{"compound": "In(101)–CaZrO3(001) interface", "method": "r2SCAN+rVV10", "remark": "this method failed a lab check: a work of adhesion's change between two substrates", "ideal work of separation [J/m²]": 0.730, "work of adhesion (lesser of the work of separation and twice the metal surface energy) [J/m²]": 0.728, "Young's contact angle [deg]": 65.8}
{"compound": "film of cubic AgBr(110) on spinel Mg2GeO4(110)", "method": "r2SCAN+rVV10", "ideal work of separation [J/m²]": 1.23, "d_min (film–substrate) [angstrom]": 2.10, "interface dipole barrier [eV]": -0.702}
{"compound": "film of fcc Ag(110) on cubic CdS(110)", "method": "r2SCAN+rVV10", "remark": "this method failed a lab check: work of separation", "ideal work of separation [J/m²]": 1.09}
{"compound": "film of tetragonal MnF2(110) on rhombohedral SbI3(10-11)", "method": "r2SCAN+rVV10", "ideal work of separation [J/m²]": 0.462, "d_min (film–substrate) [angstrom]": 2.36, "interface dipole barrier [eV]": 0.781}
{"compound": "film of cubic V3Ge(100) on tetragonal BaZrN2(001)", "method": "r2SCAN+rVV10", "remark": "this method failed a lab check: work of separation", "ideal work of separation [J/m²]": 1.94}
{"compound": "film of bcc Li(111) on MAX-phase Zr2InN(0001)", "method": "r2SCAN+rVV10", "ideal work of separation [J/m²]": 1.87, "d_min (film–substrate) [angstrom]": 2.84, "work function of the film minus that of the substrate [eV]": -1.66}
{"compound": "film of cubic Ir(100) on D022 NbGa3(001)", "method": "r2SCAN+rVV10", "ideal work of separation [J/m²]": 5.80, "d_min (film–substrate) [angstrom]": 2.64, "work function of the film minus that of the substrate [eV]": 1.32}
{"compound": "film of cubic Li2Te(110) on cubic BaS(100), lattice match 2", "method": "r2SCAN+rVV10", "ideal work of separation [J/m²]": 0.421, "d_min (film–substrate) [angstrom]": 2.36, "interface dipole barrier [eV]": 0.808}
{"compound": "film of hexagonal Mg(10-11) on rhombohedral RbTmS2(10-14)", "method": "r2SCAN+rVV10", "remark": "this method failed a lab check: work of separation", "ideal work of separation [J/m²]": 0.451}
{"compound": "film of hexagonal AlB2(0001) on hexagonal BaAg5(0001)", "method": "r2SCAN+rVV10", "ideal work of separation [J/m²]": 2.32, "d_min (film–substrate) [angstrom]": 2.27, "work function of the film minus that of the substrate [eV]": 2.92}
{"compound": "film of tetragonal Mo2B(101) on rhombohedral PdCoO2(0001), lattice match 2", "method": "r2SCAN+rVV10", "ideal work of separation [J/m²]": 5.16, "d_min (film–substrate) [angstrom]": 2.15, "work function of the film minus that of the substrate [eV]": -0.408}
{"compound": "P-3m1 Ag2F(10-10) on Fm-3m Cu(100), fit 3", "method": "r2SCAN+rVV10", "ideal work of separation [J/m²]": 1.94, "d_min (film–substrate) [angstrom]": 2.03, "work function of the film minus that of the substrate [eV]": 0.495}
{"compound": "P-3m1 BaMg2As2(10-11) on R-3m Ba3P2O8(01-15)", "method": "r2SCAN+rVV10", "ideal work of separation [J/m²]": 0.731, "d_min (film–substrate) [angstrom]": 1.97, "interface dipole barrier [eV]": 0.353}
{"compound": "film of tetragonal TaMoN(001) on cubic CdS(100)", "method": "r2SCAN+rVV10", "remark": "this method failed a lab check: work of separation", "ideal work of separation [J/m²]": 0.947}
{"compound": "Cmcm CrB(021) on P63/mmc BaNiO3(10-10)", "method": "r2SCAN+rVV10", "remark": "this method failed a lab check: work of separation", "ideal work of separation [J/m²]": 2.81}
{"compound": "film of B2 TbMg(110) on tetragonal PbTiO3(100)", "method": "r2SCAN+rVV10", "remark": "this method failed a lab check: work of separation", "ideal work of separation [J/m²]": 2.58}
{"compound": "Pnma LaYO3(001) on Fm-3m GeTe(100), fit 3", "method": "r2SCAN+rVV10", "ideal work of separation [J/m²]": 0.961, "d_min (film–substrate) [angstrom]": 1.90, "interface dipole barrier [eV]": -1.83}
{"compound": "film of fcc Pt(100) on δ-NbN(100)", "method": "r2SCAN+rVV10", "ideal work of separation [J/m²]": 3.80, "d_min (film–substrate) [angstrom]": 2.37, "work function of the film minus that of the substrate [eV]": 2.74}
{"compound": "R-3m KPrO2(10-14) on P4/nmm WO3(001)", "method": "r2SCAN+rVV10", "ideal work of separation [J/m²]": 0.477, "d_min (film–substrate) [angstrom]": 2.71, "interface dipole barrier [eV]": -2.43}
{"compound": "P63mc CdS(11-20) on F-43m InSb(110)", "method": "r2SCAN+rVV10", "ideal work of separation [J/m²]": 0.337, "d_min (film–substrate) [angstrom]": 2.52, "interface dipole barrier [eV]": 0.376}
{"compound": "film of palmierite-type Ba3V2O8(01-12) on cubic Ge(110)", "method": "r2SCAN+rVV10", "ideal work of separation [J/m²]": 0.771, "d_min (film–substrate) [angstrom]": 2.00, "interface dipole barrier [eV]": -2.27}
{"compound": "film of monoclinic TiO(001) on pyroxene-type BiGaO3(001)", "method": "r2SCAN+rVV10", "remark": "this method failed a lab check: work of separation", "ideal work of separation [J/m²]": 2.73}
{"compound": "film of cubic V3Ge(100) on fcc Al(110), lattice match 3", "method": "r2SCAN+rVV10", "ideal work of separation [J/m²]": 3.52, "d_min (film–substrate) [angstrom]": 2.51, "work function of the film minus that of the substrate [eV]": -0.438}
{"compound": "Fm-3m Au(111) on Fdd2 TiP2S6(100)", "method": "r2SCAN+rVV10", "remark": "this method failed a lab check: work of separation", "ideal work of separation [J/m²]": 0.356}
{"compound": "Cr(110) on AlF3(01−12) (rhombohedral trifluoride structure)", "method": "r2SCAN+rVV10", "remark": "this method failed a lab check: a work of adhesion's change between two substrates", "ideal work of separation [J/m²]": 0.820, "work of adhesion (lesser of the work of separation and twice the metal surface energy) [J/m²]": 0.817, "Young's contact angle [deg]": 138}
{"compound": "Fm-3m Au(111) on I4mm BaSrTi2O6(100) [perovskite (110)], fit 3", "method": "r2SCAN+rVV10", "remark": "this method failed a lab check: work of separation", "ideal work of separation [J/m²]": 0.699}
{"compound": "film of rhombohedral B13C2(01-12) on fcc Au(111), lattice match 2", "method": "r2SCAN+rVV10", "ideal work of separation [J/m²]": 2.96, "d_min (film–substrate) [angstrom]": 2.12, "work function of the film minus that of the substrate [eV]": 0.0355}
{"compound": "film of orthorhombic TiGe2(010) on hexagonal BaAg5(0001)", "method": "r2SCAN+rVV10", "ideal work of separation [J/m²]": 1.81, "d_min (film–substrate) [angstrom]": 2.52, "work function of the film minus that of the substrate [eV]": 0.510}
{"compound": "film of fluorite CaF2(111) on cubic KBr(100)", "method": "r2SCAN+rVV10", "ideal work of separation [J/m²]": 0.236, "d_min (film–substrate) [angstrom]": 2.83, "interface dipole barrier [eV]": 0.423}
{"compound": "film of rhombohedral LiCoO2(0001) on tetragonal CuGaSe2(103)", "method": "r2SCAN+rVV10", "ideal work of separation [J/m²]": 0.424, "d_min (film–substrate) [angstrom]": 2.55, "interface dipole barrier [eV]": -2.77}
{"compound": "Pm-3m SrTiO3(100) on Fm-3m NaCl(100)", "method": "r2SCAN+rVV10", "ideal work of separation [J/m²]": 1.10, "d_min (film–substrate) [angstrom]": 2.52, "interface dipole barrier [eV]": -0.277}
{"compound": "F-43m ScAuSn(110) on Pnma Sb2S3(100)", "method": "r2SCAN+rVV10", "ideal work of separation [J/m²]": 1.21, "d_min (film–substrate) [angstrom]": 2.46, "interface dipole barrier [eV]": -0.630}